Calculated properties

Task: estimate the rev-vdW-DF2//r2SCAN+rVV10 result for MoCl5 adsorbed on a full inhibitor layer of bis(dimethylamino)dimethylsilane (bound by SiMe2(NMe2)2 → SiC6H17N2* + ½ H2; 1.9 per nm²) on Ru(0001) (clean surface) (lateral cell area: 1.57 nm²) (remark: not checked against measurements; the adsorbed precursor is ionized, so this holds only at about one per cell).
Answer: energy of molecular adsorption, with negative values meaning bound -1.82 eV

Task: estimate the HSE06 result for Re_Si in zinc-blende SiGe (#216) (atomically ordered alloy, net magnetization 2 μB/cell (q = +1), 1 μB/cell (q = 0)) (remark: such energies were too low in their lab check).
Answer: classical (Franck-Condon) emission energy for radiative electron capture at charge +1 1.00 eV and vertical absorption energy for exciting a valence band electron to the defect at charge +1 0.09 eV

Task: estimate the r2SCAN+rVV10 result for the reaction Si-O + NH3 → Si-NH2 + H-O of one molecule with one Si-O bond in organosilicate glass (SiCOH) with one methyl group to three Si (modelled as Si30C10O55H30) (at the bond with the lowest transition state found) (remark: barely checked against measurements; the glass is a bond-switching model; probably about 0.2 eV too low, to judge by coupled cluster on molecules).
Answer: Ea (from the molecule's lowest state next to the bond) 0.98 eV

Task: estimate the CCSD(T)//ωB97X-D3(BJ) result for the vapor-phase elimination of atomic H from GeH(OH)₂ to give Ge(OH)₂ (remark: not checked against measurements).
Answer: energy required to break the bond at T = 0 K 1.06 eV

Q: What does PBE0-D3(BJ)//ωB97X-D3(BJ) give for S⁻ formation from gaseous MoSF₂ by electron-induced ion-pair dissociation, leaving MoF₂⁺ (remark: not checked against measurements)?
A: The minimum energy thermochemically required for the reaction at 0 K is 11.29 eV.

Q: What does r2SCAN+rVV10 give for one triplet O2 molecule in amorphous SiOCN with 11 at.% H (Si₄₀O₄₀N₁₈C₁₀H₁₄ model) (at one cell's bottleneck, in a ring of 9 Si, 2 C, 4 N and 3 O atoms, centred 1.97 Å from the nearest atom of the undisturbed glass, closest contact O to H 2.37 Å) (remark: the glass is a bond-switching model; the search can miss sites where the gas takes an electron or reacts)?
A: The jump length across the barrier is 9.1 Å, the max. net displacement of a matrix atom in the diffusion jump is 0.1 Å, the barrier height of that single hop above the higher of its two minima, at coarser numerical settings is 0.89 eV and the ETS − E(deeper site) for that single hop at coarser settings is 1.05 eV.

Q: What does LAK on r2SCAN geometries give for an O atom (bonded to 3 In; 3.15 Å from the defect) at an O vacancy (charge +2; the missing O was bonded to 1 In, 1 Ga and 1 Zn; nearest metals In at 1.9 Å, Zn at 2.0 Å, Ga at 2.5 Å, Ga at 3.1 Å and Ga at 3.3 Å) in amorphous InGaZnO₄ quenched at 270 K/ps (remark: such values missed their lab check; a learned potential made the glass)?
A: The ¹⁷O QCC (C_Q) is 3.42 MHz.

Q: What does r2SCAN give for O_N in beta-Si₃N₄ (N site with 3 Si ligands, mean bond length 1.74 Å, net spin moment 1 μB when the charge is -2 and 0 μB when it is -3, metastable geometry at charge -2) (remark: it has rearranged away from the named sites; one charge is never the lowest (negative U); such values missed their lab check)?
A: The emission FWHM at 0 K for electron capture in charge state -2 is 0.60 eV and the emission bandwidth at 0 K for hole capture by a center of charge -3 is 0.59 eV.

Q: What does r2SCAN give for 3C-SiC (space group F-43m) doped with 1.8×10²¹ cm⁻³ Ge occupying 3.7% of the C sites (periodic neutral impurities, r2SCAN lattice of the undoped host, spin-orbit coupling neglected) (remark: not checked against measurements)?
A: The ΔEC on doping (host-core aligned) is -0.026 eV, the band-unfolding weight of the CBM state is 97 % and the Ge share of the CB edge is 3.2 %.

Task: estimate the r2SCAN ΔSCF result for Oᵢ in gallium arsenide (GaAs) (charge 0, atom: Ga with 1 O at 1.83 Å and 3 As at 2.42 to 2.43 Å, 1.8 Å from the defect) (remark: such values missed their lab check, which had only other elements; one k-point can split like atoms by about 0.3 eV; it probably gave Ga-O's shift in GaAs the wrong sign).
Answer: change in gallium 2p binding energy from its perfect-crystal value -0.21 eV

Q: What does r2SCAN with HSE06 band edges give for interstitial P in HfZrO4 (P21) (an ordered alloy) (remark: a lower state may be missing; the host's gap may be too narrow)?
A: The (3+/+) transition level above the valence band is 3.29 eV, the (3+/+) transition level below the conduction band is 2.42 eV, the (+/−) transition level above the valence band is 3.72 eV and the (+/−) transition level below the conduction band is 1.99 eV.

Task: estimate the HSE06 result for substitutional tungsten (W_Ga) near the interface in an amorphous HfO₂-on-InGa₃Zn₂O₈ stack, both layers amorphous (d_int = 1.5 Å (in a-InGa₃Zn₂O₈, from interface #1)) (remark: one site in one model; one charge is only metastable; the glass itself may hold the carrier; this method missed its lab check).
Answer: Et − Ev (+1/0), a-InGa₃Zn₂O₈ 3.81 eV

Task: estimate the transition-state theory on r2SCAN+rVV10 result for the reaction HfCl4 → HfCl3* + Cl* at a full inhibitor layer of ethanol (bound by EtOH + OH* → C2H5O* + H2O; 5.6 per nm²), less one molecule per cell, on OH-covered Cu₂O(100) (5.6 bridging OH per nm²), a model for native Cu oxide (1.43 nm² supercell, gas pressure 10 Pa) (remark: not checked against measurements; a higher saddle may lie on the way; a product has no bond to the surface, and might desorb; with estimated vibrations).
Answer: log10 of the reverse rate constant in s⁻¹ at 250 °C 5.0

Q: What does ωB97M-V//ωB97X-D3(BJ) give for the gas-phase dissociative electron attachment e⁻ + InMe2(dmp) → InMe(dmp)⁻ + CH3 (dmp: 3-dimethylaminopropyl) (remark: not checked against measurements)?
A: The minimum energy thermochemically required for the reaction at 0 K is 2.00 eV.

Task: estimate the DD-PBE0 on HSE06 geometries result for B_C in zinc-blende SiC (3C polytype, charge +1, spin 1, about C3v symmetry, nucleus: Si with 3 C at 1.89 Å and 1 B at 1.93 Å, 1.93 Å from the atom with the most spin) (remark: the ground state is unsure; the isotropic part lacks core polarization).
Answer: Fermi-contact hyperfine coupling a for silicon-29 17.4 MHz and anisotropic ²⁹Si hyperfine constant b (A∥ = a + 2b) 0.51 MHz

Task: estimate the transition-state theory on r2SCAN+rVV10 result for the reaction O-H* + Hf(MeCp)2Me2 → O-Hf(MeCp)2Me* + CH4 (Hf(MeCp)2Me2 = dimethylbis(methylcyclopentadienyl)hafnium) at a full inhibitor layer of (dimethylamino)trimethylsilane (bound by SiMe3(NMe2) + H* → SiC3H9* + C2H7N; 2.5 per nm²) on amorphous HfO₂ with 6.7×10¹⁴ OH/cm² (1.19 nm² supercell, gas pressure 10 Pa) (remark: not checked against measurements; a surface atom is drawn up, over an unknown barrier; an unconfirmed saddle; one patch of a glass that a learned potential made; with estimated vibrations).
Answer: log10 of the net rate per site in s⁻¹ at 150 °C, for this reaction in the absence of competing ones -23.5, log10 of the net rate per site in s⁻¹ at 250 °C, for this reaction in the absence of competing ones -19.6 and log10 of the net rate per site in s⁻¹ at 350 °C, for this reaction in the absence of competing ones -17.0

Q: What does harmonic transition-state theory on r2SCAN+rVV10//rev-vdW-DF2 give for the reaction acac* → CH3C(O)CHC(CH2)O* + H* on Si-terminated MnP-type RhSi(011) (axes b < a < c) (acac: acetylacetonate) (remark: the same calculation in rev-vdW-DF2 missed its lab check on barriers)?
A: The log10 k_fwd (s⁻¹) at 200 °C is 8.7, the log10 k_fwd (s⁻¹) at 300 °C is 9.6, the log10 k_fwd (s⁻¹) at 400 °C is 10.2 and the log10(k_rev/s⁻¹) at 300 °C, per site at unit coverages is 6.1.

Q: What does r2SCAN give for NiSi(001)-Si (MnP prototype), flat clean surface ((Si) subsurface layer 0.93 Å below the top layer as cut, p(1×1) cell) (remark: not checked against measurements)?
A: The interband reflection probability of electrons is 0.11.

Task: estimate the PBEsol result for S_Ir in Ir (remark: this method missed its lab check).
Answer: lowest principal elastic dipole moment (positive sign: defect expands the lattice) 3.5 eV, middle principal value of the elastic dipole tensor Pij (positive = expands the crystal) 3.5 eV and largest eigenvalue of the defect force-dipole tensor (positive when the defect expands the lattice) 5.4 eV

Q: What does transition-state theory on ωB97M(2)//PBE0-D3(BJ) give for the gas-phase reaction Hf(OtBu)4 + H2S → Hf(OtBu)3(SH) + tBuOH (remark: not checked against measurements; the saddle lies below the separated products; the barrier from the reactants' complex may be much higher)?
A: The lg(k′/s⁻¹) at 200 °C and 100 Pa coreactant partial pressure, pseudo-first-order is -1.3, the lg(k′/s⁻¹) at 300 °C and 100 Pa coreactant partial pressure, pseudo-first-order is -1.1 and the lg(k′/s⁻¹) at 400 °C and 100 Pa coreactant partial pressure, pseudo-first-order is -0.9.

Task: estimate the r2SCAN result for Li migration by the interstitial mechanism in MgO (Fm-3m) (path: the lowest for long-range travel, charge +1) (remark: not checked against measurements).
Answer: migration energy barrier 1.46 eV, migration volume ΔVm = ∂Em/∂P 3.7 Å^3, rate of change of the diffusion barrier with equibiaxial tensile strain in the (001) plane, lowest value over orientations -230 meV/%, biaxial strain sensitivity of the activation energy for migration, (001) plane, tension positive, signed maximum over orientations 35 meV/%, minimum strain derivative of the migration barrier over orientations, uniaxial stress along [110] (tensile strain positive) -136 meV/% and largest (most positive) strain coefficient of the migration energy among orientations, under uniaxial tension along [110] 17 meV/%

Task: estimate the r2SCAN result for the 4H polytype of SiC (P6₃mc) with phosphorus substituted for 2.78% of its silicon atoms (1.3×10²¹ dopants per cm³) (periodic array of neutral dopants, site beside 4 C (quasi-cubic), at the undoped r2SCAN lattice, site symmetry 3m) (remark: the same calculation in HSE06 missed its lab check; another form is close in energy, and other methods may prefer it).
Answer: SOC-induced change in the optical effective mass (undoped host, rigid-band approximation, same electron concentration) 0.0 %

Task: estimate the r2SCAN + SOC result for AlB2-type CaGa₂ (#191) (after r2SCAN structural relaxation) (remark: the lattice has imaginary phonons at 295 K in one or more functionals).
Answer: ⟨vF⟩ 6.70 ×10⁵ m/s

Q: What does HSE06 give for monoclinic (P21/c) Hf0.5Zr0.5O2 with Lu on 3.12% of the cation sites and Ta on 3.12% of the cation sites (stress-free, one quasi-random Hf15Zr15LuTaO64 cell)?
A: The mean static relative permittivity at constant strain is 18.2, the minimum principal static dielectric constant (clamped, constant strain) is 15.3, the intermediate principal value of the clamped static dielectric tensor is 18.8 and the ε_max^S (static, largest principal value) is 20.6.

Task: estimate the a collision-limit estimate on ωB97M(2)//PBE0-D3(BJ) result for the gas-phase reaction SiEt4 → SiEt3 + Et (remark: not checked against measurements).
Answer: log₁₀ of the upper-bound high-pressure-limit rate coefficient in s⁻¹ at 200 °C -20.4, log₁₀ of the upper-bound high-pressure-limit rate coefficient in s⁻¹ at 300 °C -13.2 and log₁₀ of the upper-bound high-pressure-limit rate coefficient in s⁻¹ at 400 °C -8.2

Q: What does PBEsol give for polar orthorhombic (Pca2_1) ZrO₂, V on 12.5% of cation sites, compensating cation vacancies on 3.12% of cation sites (unstressed, disorder represented by a single Zr₂₇V₄O₆₄ quasirandom cell) (remark: not checked against measurements)?
A: The mean optical dielectric constant is 5.76.

Q: What does r2SCAN+rVV10 give for one CH4 molecule in a-C:H with 36 at.% H (modeled as C₉₆H₅₄) (at one supercell's bottleneck, with a closest H–H contact of 1.74 Å and its centre 1.65 Å from the nearest atom of the empty host) (remark: the glass is a bond-switching model)?
A: The jump length across the barrier is 5.7 Å, the max. net displacement of a matrix atom in the diffusion jump is 0.4 Å, the barrier height of that single hop above the higher of its two minima, at coarser numerical settings is 1.70 eV and the ETS − E(deeper site) for that single hop at coarser settings is 2.57 eV.

Q: What does ωB97M-V/SMD//B3LYP-D4 give for the aqueous cleavage of the Si-Si bond of SiH(SiH3)2-SiH3 (a cluster model of silicon) by water (helped by F⁻) (3 further explicit waters, etchant at 1 mol/L, associative path) (remark: this method missed its lab check)?
A: The Gibbs energy of activation at 25 °C taken as the largest increase from the reactants or any preceding minimum is 123.0 kJ/mol, the log₁₀(k_TST/s⁻¹) per bond (25 °C, [etchant] = 1 M) is -8.8 and the Eyring log(k2/M⁻¹ s⁻¹) per bond at 25 °C and infinite dilution is -8.8.

Task: estimate the harmonic transition-state theory on r2SCAN+rVV10//rev-vdW-DF2 result for H atom transfer from adsorbed SiH₃I to the Si-terminated NbSi₂(10-12) surface, leaving SiH₂I* (remark: the same calculation in rev-vdW-DF2 missed its lab check on barriers; a bond is so stretched that an adsorbate may be little more than its pieces; it probably has a faster way to split; the saddle is mainly another motion than the bond's breaking).
Answer: log10(k_rev/s⁻¹) at 300 °C, per site at unit coverages -0.3

Task: estimate the harmonic transition-state theory on RPBE//rev-vdW-DF2 result for the reaction CH3N(CH)CHCN(CH3)CH3* → CH3N(CH)CHCN(CH2)CH3* + H* on Co(0001).
Answer: log10 k_fwd (s⁻¹) at 200 °C 3.9, log10 k_fwd (s⁻¹) at 300 °C 5.5, log10 k_fwd (s⁻¹) at 400 °C 6.6 and log10(k_rev/s⁻¹) at 300 °C, per site at unit coverages 5.5

Q: What does r2SCAN+rVV10 give for the etch step (*O)3SiF + MeOH(g) → (*O)2SiF(OCH3) + *OH (MeOH breaking the Si-O back bond) on amorphous SiO2 with 4.1 OH per nm² (at the Si that starts bonded to F at 1.58, O at 1.60, O at 1.61 and O at 1.63 Å, whose 1.63 Å bond breaks, 1.45 nm² cell) (remark: one patch of a glass that a learned potential made; one site of one small amorphous model; the reference surface relaxed to a lower form; the surface is metastable, as it has a lower form)?
A: The new Si-O bond length in the product is 1.63 Å and the new O-H bond length in the product is 0.97 Å.

Task: estimate the HSE06 result for Niᵢ in zinc-blende AlP (#216) (remark: a lower state may be missing; this method missed its lab check on levels).
Answer: emission FWHM at 300 K for electron capture in charge state +1 0.29 eV